Simulation summary

HSE06 on r2SCAN geometries run on amorphous 1:3:6 indium-gallium-zinc oxide, O atom (bonded to 3 Ga and 1 Zn; 2.70 Å from the defect) at interstitial H (charge +1; as a hydroxyl; nearest metals Ga at 2.4 Å, Zn at 2.6 Å, Zn at 2.6 Å, Ga at 2.8 Å and Zn at 3.1 Å) (remark: such values missed their lab check; a learned potential made the glass) finished: ¹⁷O quadrupole coupling C_Q (eQV_zz/h) = 3.14 MHz
HSE06 on r2SCAN geometries run on amorphous In-Ga-Zn oxide (In:Ga:Zn = 2:3:1), O atom (bonded to 1 In and 2 Zn; 3.14 Å from the defect) at an O vacancy (charge +2; the missing O was bonded to 2 In and 1 Ga; nearest metals In at 2.1 Å, In at 2.4 Å, Ga at 2.8 Å, Ga at 3.1 Å and Zn at 3.3 Å) (remark: such values missed their lab check; a learned potential made the glass; includes a lasting rearrangement of the glass; the sign means little, as η is near 1) finished: ¹⁷O quadrupole coupling C_Q (eQV_zz/h) = -5.46 MHz
LAK on r2SCAN geometries run on amorphous In-Ga-O with In:Ga = 2:1, O atom (bonded to 2 In and 1 Ga; 3.06 Å from the defect) at an O vacancy (charge 0; the missing O was bonded to 2 In and 1 Ga; nearest metals In at 1.6 Å, Ga at 1.7 Å, In at 2.6 Å, In at 3.3 Å and In at 3.6 Å) (remark: such values missed their lab check; a learned potential made the glass) finished: ¹⁷O quadrupole coupling C_Q (eQV_zz/h) = 4.40 MHz
r²SCAN run on amorphous 2:1:3 indium-gallium-zinc oxide, O atom (bonded to 2 In and 1 Zn; 1.62 Å from the defect) at interstitial H (charge -1; as a hydroxyl; nearest metals Zn at 2.2 Å, In at 2.4 Å, In at 2.6 Å, Zn at 2.7 Å and Zn at 2.8 Å) (remark: such values missed their lab check; a learned potential made the glass; it may ionize in a larger cell; metals trap two of the electrons, and in HSE06 such forms are almost never as stable as charge +1) finished: ¹⁷O quadrupole coupling C_Q (eQV_zz/h) = 3.76 MHz, electric field gradient asymmetry parameter = 0.78
r²SCAN run on amorphous Ga-Zn-O with Ga:Zn = 1:1, O atom (bonded to 2 Ga and 1 Zn; 2.44 Å from the defect) at an O vacancy holding one H (charge -1; as H on metal; the missing O was bonded to 2 Ga and 1 Zn; nearest metals Ga at 1.2 Å, Ga at 1.8 Å, Zn at 2.1 Å, Ga at 3.4 Å and Ga at 3.7 Å) (remark: such values missed their lab check; a learned potential made the glass; metals trap two of the electrons; the sign means little, as η is near 1) finished: ¹⁷O quadrupole coupling C_Q (eQV_zz/h) = 3.65 MHz, electric field gradient asymmetry parameter = 0.92
r2SCAN with semicore states run on amorphous Ga-Zn-O with Ga:Zn = 2:1, O atom (bonded to 2 Ga and 1 Zn at 1.84 to 1.96 Å) (the lower in coupling of 2 such), quenched structure 8, no defects (remark: such values missed their lab check; a learned potential made the glass) finished: ¹⁷O quadrupole coupling C_Q (eQV_zz/h) = 2.57 MHz
LAK on r2SCAN geometries run on amorphous In-Ga-O with In:Ga = 1:2, O atom (bonded to 1 In and 2 Ga; 3.60 Å from the defect) at an O vacancy (charge +2; the missing O was bonded to 2 In and 1 Ga; nearest metals In at 1.6 Å, Ga at 2.6 Å, In at 2.6 Å, Ga at 3.1 Å and Ga at 3.6 Å) (remark: such values missed their lab check; a learned potential made the glass; includes a lasting rearrangement of the glass) finished: ¹⁷O quadrupole coupling C_Q (eQV_zz/h) = 5.16 MHz
LAK on r2SCAN geometries run on amorphous 1:2:1 indium-gallium-zinc oxide, O atom (bonded to 2 Ga and 1 Zn; 3.97 Å from the defect) at an O vacancy holding one H (charge +1; as H on metal; the missing O was bonded to 2 Ga and 1 Zn; nearest metals Ga at 1.7 Å, Zn at 2.2 Å, Ga at 2.9 Å, Ga at 3.0 Å and Zn at 3.3 Å) (remark: such values missed their lab check; a learned potential made the glass; includes a lasting rearrangement of the glass) finished: ¹⁷O quadrupole coupling C_Q (eQV_zz/h) = -4.39 MHz
r²SCAN run on amorphous In-Zn-O with In:Zn = 1:5, O atom (bonded to 4 Zn; 2.81 Å from the defect) at an O vacancy (charge +2; the missing O was bonded to 4 Zn; nearest metals Zn at 1.9 Å, Zn at 2.0 Å, Zn at 2.1 Å, Zn at 2.9 Å and Zn at 3.3 Å) (remark: such values missed their lab check; a learned potential made the glass) finished: ¹⁷O quadrupole coupling C_Q (eQV_zz/h) = 2.56 MHz, electric field gradient asymmetry parameter = 0.73
LAK on r2SCAN geometries run on amorphous In-Ga-O with In:Ga = 1:1, O atom (bonded to 1 In and 2 Ga; 3.22 Å from the defect) at interstitial H (charge -1; as H on metal; nearest metals In at 1.8 Å, Ga at 2.9 Å, Ga at 3.0 Å, Ga at 3.2 Å and Ga at 3.3 Å) (remark: such values missed their lab check; a learned potential made the glass; usually not the lowest form at this charge) finished: ¹⁷O quadrupole coupling C_Q (eQV_zz/h) = -5.67 MHz
LAK on r2SCAN geometries run on amorphous In-Zn-O with In:Zn = 1:2, O atom (bonded to 2 In and 2 Zn at 1.95 to 2.20 Å), quenched structure 3, no defects (remark: such values missed their lab check; a learned potential made the glass) finished: ¹⁷O quadrupole coupling C_Q (eQV_zz/h) = 1.72 MHz
LAK on r2SCAN geometries run on amorphous 3:2:1 indium-gallium-zinc oxide, O atom (bonded to 2 In and 1 Ga; 3.44 Å from the defect) at an O vacancy holding one H (charge +1; as H on metal; the missing O was bonded to 2 In, 1 Ga and 1 Zn; nearest metals In at 2.0 Å, In at 2.1 Å, Ga at 2.7 Å, Zn at 2.9 Å and Zn at 3.0 Å) (remark: such values missed their lab check; a learned potential made the glass) finished: ¹⁷O quadrupole coupling C_Q (eQV_zz/h) = 3.65 MHz